DFT-r2SCAN run on Os₂Ta₃ (I4/mmm, no. 139) finished: magnetic moment per atom = 0.00 Bohr magnetons per atom